PbFCl-type samarium oxychloride, +1.6% biaxial strain in the (110) plane by HSE06 hybrid DFT -> net spin moment 1.7 Bohr magnetons per atom